gaseous Bi(vinyl)3, name: trivinylbismuth by ωB97M-V//ωB97X-D3(BJ) → bismuth 6p content of the orbital vacated by vertical electron removal 49 %, carbon 2p content of the orbital vacated by vertical electron removal 30 %, bismuth 6s content of the orbital vacated by vertical electron removal 11 %, hydrogen 1s content of the orbital vacated by vertical electron removal 5 %, r_rms (ionized orbital, vertical ionization) 2.1 Å
gaseous Bi(vinyl)2, name: divinylbismuth by ωB97M-V//ωB97X-D3(BJ) → bismuth 6p content of the orbital vacated by vertical electron removal 82 %, carbon 2p content of the orbital vacated by vertical electron removal 18 %, r_rms (ionized orbital, vertical ionization) 2.1 Å